Simulation summary

Pnma CaZrO3(001) on P21/c Pb2O3(100)
functional: r²SCAN+rVV10
work of separation: 0.729 J/m²
shortest distance across: 2.31 Å
interface dipole: -0.169 eV

tetragonal Nb21S8(100)/cubic CaO(100)
functional: r²SCAN+rVV10
remark: this method failed a lab check: work of separation
work of separation: 1.34 J/m²